First-principles data

According to HSE, Au1 Cu1 Ni2 in P4/mmm (remark: doubtful) has a formation energy per atom of -0.07 eV atom⁻¹.

According to r²SCAN, Bi2 Sc3 in R-3m (remark: without LO-TO splitting) has a highest optical phonon frequency at Γ of 257 cm-1.

According to DD-RSH-CAM, molybdenum dinitride in P6_3/mmc (uniaxially strained by +2.4% along [11-20], zero transverse strain) has a theoretical VBM–CBM gap of 1.28 eV.

According to TASK, Sr2PbS3 in P-3m1 has an orientationally averaged effective hole mass (harmonic average) of 0.575 mₑ.

At the r²SCAN level, Ga4B2As3Sb3 in P3m1 (+1.5% biaxial strain in the (0001) plane) shows a strain energy of 4.382 meV atom⁻¹ and a mean in-plane stress (negative in compression) of 2.023 GPa.

At the r²SCAN level, MgYCu2 in Fm-3m shows a wavenumber of the lowest-lying optical phonon at the Brillouin zone centre (negative if imaginary) of 79.86 cm-1.

According to PBEsol+D3(BJ), Bi1 Cs2 La1 Te4 in P2/m has an average volume per atom of 38.7 Å3/atom.

According to GGA-PBEsol, MgCdTe2 in P-4m2 (+3% biaxial strain in the (001) plane, other dimensions held) has a strain energy of 14.27 meV atom⁻¹ and a mean in-plane stress (negative in compression) of 2.205 GPa.